DFT results

orthorhombic Ag<sub>4</sub>Zn<sub>8</sub>Ga in Pmm2 was studied in SevenNet-0 (machine-learned potential), where its formation energy equals -0.04 eV/atom.
A neutral Rh interstitial in Zr2TiRh3 in Immm (36-atom cell, from the pure elements) was studied in r²SCAN (remark: doubtful: two programs disagree under PBEsol), where its formation energy equals 2.76 eV.
Within HSE06, I substituting for S (site 2 of 2) in BaLaMn2S5 in P4/mmm (1 in 20) (remark: not the ground state; doubtful: it includes the strain energy of another functional's geometry) is found to have a substitution energy of 0.06 eV.
Neutral v<sub>Si</sub> in cubic Mg<sub>2</sub>Si in Fm-3m (Si-rich case, periodic cell with 48 atoms) was studied in WC (remark: doubtful: it includes the strain energy of another functional's geometry), where its formation energy equals 2.57 eV.
Within PBEsol, a neutral Zn vacancy in ScCo4Zn in F-43m (24-atom cell) is found to have a density of states within about 0.4 eV of the Fermi level of 1.203 states/eV per atom, a spin polarisation near the Fermi level of -53.62 %, a net spin moment of the cell of 17.8 μB and a largest spin moment on one atom of 1.304 μB.
Within GAM, a neutral Co vacancy in Co2AuS4 in I41/amd (28-atom cell) is found to have a density of states within about 0.4 eV of the Fermi level of 0.606 states/eV per atom.
the (0 1 0) orthorhombic SrZnO<sub>2</sub> surface in Pnma (5.0 Å thick film) was studied in r²SCAN+D4, where its surface energy equals 1.68 J/m2.
the (1 1 0) tetragonal PtIn<sub>5</sub> surface in I4/mcm (3.5 Å thick film) was studied in r²SCAN, where its surface energy equals 0.64 J/m2.